Calculated properties

strontium technetium oxide Sr2TcO4 (I4/mmm, no. 139); r²SCAN+rVV10; density: 5.79 g/cm³; energy above competing phases: -18 meV/atom; cohesive energy: 5.81 eV/atom
BiIn4Te3 (I4/mmm), interstitial P; r²SCAN+rVV10; volume that one added P atom takes up: 35.5 Å³; change of the cell's net moment with one P atom added: 0.00 μB
perovskite LuGaO3 (Pnma); r2SCAN meta-GGA; hole self-trapping energy: 0.65 eV; depth of the self-trapped hole's level: 1.84 eV
manganese tin iodide MnSnI4 (C2/m, no. 12); r²SCAN+U; density: 4.71 g/cm³; energy above competing phases: 14 meV/atom
pectolite (Ca2HNaO9Si3); r2SCAN meta-GGA; shear modulus: 50 GPa; Young's modulus: 127 GPa
intermetallic Fe5CoAl6 (P2/m, no. 10); r2SCAN meta-GGA; shear modulus: 76 GPa; Young's modulus: 187 GPa
radium vanadium oxide Ra3V4O13 (C2/c, no. 15); G₀W₀@r²SCAN; computed band gap by G0W0: 5.51 eV
Mg3O12Si4 (Cc, no. 9), (100) slab; r2SCAN meta-GGA (remark: may be polar); surface energy: 1.54 J/m2
sodium yttrium iodide NaYI4 (P2/c, no. 13); HSE06 hybrid DFT; computed band gap: 4.00 eV
breyite (CaO3Si) (P-1, no. 2); HSE06 hybrid DFT; computed least direct gap: 6.59 eV
Ga15Ge4Sb8Te4W (Cm, no. 8); r²SCAN+rVV10; density: 5.69 g/cm³; energy above competing phases: 129 meV/atom; cohesive energy: 3.29 eV/atom
calcium lanthanum selenide CaLa2Se4 (I-42d, no. 122); r2SCAN meta-GGA; density: 5.66 g/cm³; energy above competing phases: 15 meV/atom; cohesive energy: 5.20 eV/atom